formula & space group & functional & ⟨d$_{NN}$⟩ (Al site, 2-fold coordination) [angstrom] \\
\hline
Al$_3$SiCP$_2$N & Pm & r2SCAN & 1.961 \\